F_i in Ti6N (P-31m) was studied in DFT (r2SCAN), where its binding energy of an extra fluorine atom to the host lattice equals 4.17 eV, its volume change on inserting one F atom equals 3.6 Å³ and its ΔM_tot of the cell on adding one F atom equals 0.00 Bohr magnetons.
The (10-11) surface plane of SrGe2 (P-3m1) was studied in DFT (r2SCAN), where its surface energy equals 0.7 J/m^2.
Ir3Se8 (R-3) was studied in r2SCAN+rVV10, where its net magnetic moment μ equals 0.0 μ_B/atom.
O_i in In7Te10 (R32) was studied in r2SCAN+rVV10, against HSE06's band edges, where its acceptor level position above Ev equals 1.25 eV and its energy separation between the deepest defect level and the nearest band edge equals 0.47 eV.
ordered InSb0.5P0.5 (P-4m2) was studied in r2SCAN+rVV10, where its crystal density equals 5.32 g/cm3, its energy relative to competing phases equals 51 meV per atom and its cohesive energy Ec equals 3.13 eV atom⁻¹.
Experiment gives BaI2O6 (C2/c) a formation enthalpy of -1048 kJ/mol (monoclinic). Within hybrid DFT (HSE06), BaI2O6 (C2/c) is found to have a formation energy from the elements of -1.0 eV atom⁻¹.
Within r2SCAN+rVV10, AlYSe3 (P2_1/c) is found to have a shear modulus of 23 GPa and a modulus of elasticity in tension of 60 GPa.
Within DFT (r2SCAN), the (01-12) surface plane of Ga2Sr3O6 (R-3) is found to have a surface energy of 1.1 J/m^2.